First-principles data

Q: What does r2SCAN give for an In atom (bonded to 5 O and 1 H; to 5 O without the defect; 2.08 Å from the defect) at interstitial H (charge -1; as H on metal; nearest metals In at 2.1 Å, In at 2.1 Å, Zn at 2.7 Å, Ga at 2.7 Å and In at 2.7 Å) in amorphous InGaZnO4 (a-InGaZnO4) (remark: such values missed their lab check, which had only other elements; a learned potential made the glass; usually not the lowest form at this charge; the sign means little, as η is near 1)?
A: The C_Q (e²qQ/h) of ¹¹⁵In is -188 MHz and the quadrupole asymmetry parameter η is 0.98.